Simulation summary

At the harmonic transition-state theory on r2SCAN+rVV10//rev-vdW-DF2 level, the WBr5* + H* → WBr4* + HBr* step on Si-terminated WSi2(112) (tetragonal phase) at 7.2 nm⁻² H precoverage (1.24 nm² cell) (remark: the same calculation in rev-vdW-DF2 missed its lab check on clean surfaces' barriers; the layer rearranges into a higher form than its reference, and a lower one may exist; the barrier may be too high, as the path starts above the reactants' lowest state; may be too fast, as any rise to the separated fragments isn't counted) shows a log10 of the site-normalized forward rate constant in s⁻¹ at unit coverages, 200 °C of -9.7, a log10 of the site-normalized forward rate constant in s⁻¹ at unit coverages, 300 °C of -5.7 and a log10 of the site-normalized forward rate constant in s⁻¹ at unit coverages, 400 °C of -2.8. According to HSE06, the Y-Li pair (Y$_{Hf}$–Li$_{i}$) in monoclinic HfO$_{2}$ (charge +1, spin 1/2, about C1 symmetry, nucleus: Hf with 7 O at 2.03 to 2.23 Å, 2.23 Å from the atom with the most spin) (remark: a lower, rearranged state exists; the isotropic part lacks core polarization) has a Hf-177 isotropic HFCC of -14.0 MHz and a ¹⁷⁷Hf dipolar HFC A$_{dip}$ (A∥ = A$_{iso}$ + 2A_dip) of -0.66 MHz. At the HSE06 on r2SCAN geometries level, c-SrTiO$_{3}$:Ce (Pm-3m) with Ce_Ti on 12.5% of Ti sites, 2.1×10²¹ cm⁻³ (periodic array of neutral dopants, at the undoped r2SCAN lattice, no spin-orbit coupling) (remark: not checked against measurements; forms that distort the whole host were lower) shows an impurity scattering potential for electrons (rms matrix element times cell volume) at q = 0.80 Å⁻¹ and 0.09 eV from the conduction band edge of 140 eV Å³. At the LAK on r2SCAN geometries level, a Ga atom (bonded to 5 O; 2.59 Å from the defect) at interstitial H (charge -1; as a hydroxyl; nearest metals Ga at 2.4 Å, Ga at 2.5 Å, Ga at 2.6 Å, Ga at 3.0 Å and In at 3.1 Å) in In-Ga-Zn oxide (amorphous, 1:4:1 metal atomic ratio) (remark: such values missed their lab check; a learned potential made the glass; metals trap two of the electrons, and in HSE06 such forms are almost never as stable as charge +1) shows a ⁷¹Ga NMR quadrupolar coupling parameter C_Q of 27.7 MHz. According to TASK on r2SCAN geometries, Zn2SnO4 (P4122) with Ce on 12.5% of the Zn sites (3.1×10²¹ cm⁻³) (periodic array of neutral dopants, site beside 4 O, at the undoped r2SCAN lattice, no spin-orbit coupling) (remark: the same calculation in HSE06 missed its lab check) has a theoretical ΔE$_{g}$ on doping (host-like band edges) of 0.096 eV. According to PBEsol, the band of the bend of OH bonded to Ga and In (the lower in wavenumber of 2 such; one mode per cell) at the reacting site after the step O-SiH2(NHtBu)* + H2O → O-SiH2(OH)* + tBuNH2 (earlier: SiH2(NHtBu)2 binds at O-H and loses NHtBu as tBuNH2) on amorphous InGaZnO$_{4}$ with 6.9 OH/nm² (1.2 nm² cell) (remark: not checked against measurements; one small patch, and a learned potential made the glass; the product may have lower forms) has an infrared intensity I$_{⊥}$ (per cell, field perpendicular to the surface plane) of 5.2 km/mol. At the harmonic transition-state theory on optB88-vdW//rev-vdW-DF2 level, the reaction AlH3F* → AlH3* + F* on Al/Ru-terminated RuAl(110) (remark: the same calculation in rev-vdW-DF2 missed its lab check on barriers) shows a decadic logarithm of the forward rate coefficient in s⁻¹ at 200 °C of 8.2, a decadic logarithm of the forward rate coefficient in s⁻¹ at 300 °C of 9.3, a decadic logarithm of the forward rate coefficient in s⁻¹ at 400 °C of 10.0 and a log10 of the site-normalized backward rate constant in s⁻¹ at unit coverages, 300 °C of 13.1. According to optB88-vdW on rev-vdW-DF2 geometries, an ordered monolayer of the thiol C6H6S (R-SH → RS* + H*, R = phenyl, H* on a surface anion) on bare (1-102) surface of α-Al$_{2}$O$_{3}$ (4.11 molecules per nm², 2 per cell) (remark: not checked against measurements) has a SAM formation energy per molecule vs the unfunctionalized surface and gas-phase precursor (negative if exothermic) of -1.75 eV.